DFT results

[PBE+D3(BJ)] SnTiS3Se (space group No. 156), at 6 GPa: unit cell dimension a = 3.429 Å, c-axis length = 10.96 Å, density = 5.083 g/cc, mean nearest-neighbor separation = 2.510 Å, mean distance between the titanium site and the 6 closest atoms = 2.482 Å
[DFT-PBE] AuCuV2Te4 (space group P-6m2), at 15 GPa: unit cell dimension a = 3.307 Å, c-axis length = 16.80 Å, density = 9.107 g/cc, mean nearest-neighbor separation = 2.498 Å, mean distance between the tellurium site and the 4 closest atoms = 2.549 Å
[DFT-PBE] CuMnSb (space group No. 119), -2% uniaxial strain along [110]: unit cell dimension a = 4.296 Å, c-axis length = 6.103 Å, density = 7.088 g/cc, mean nearest-neighbor separation = 2.635 Å, min. Sb–1NN distance = 2.635 Å, d_max from Sb to its first coordination shell = 2.635 Å
[PBE+U] Sr11Eu3Sn3P12 (space group R3): unit cell dimension a = 12.81 Å, c-axis length = 17.16 Å